DFT results

## C on Si's site near the interface of nitrided SiO2 on the polar faces of 4H-SiC, 4H-SiC (0001) Si-face/SiO₂ after nitridation, interface 1, 0.7 Å into the 4H-SiC
DFT-r2SCAN results
remark: one site in one model; shallow levels aren't counted
equilibrium charge state for EF = E_VBM of 4H-SiC: 1 e
stable charge state for EF at the 4H-SiC conduction band minimum: -1 e